Calculated properties

Within RPBE, H2 adsorbed on bare Pd(111) (coverage 0.95 per nm², intact) (remark: at best metastable, as a reacted form is lower in r2SCAN+rVV10) is found to have a shortest bond from adsorbate H to surface Pd of 1.78 Å.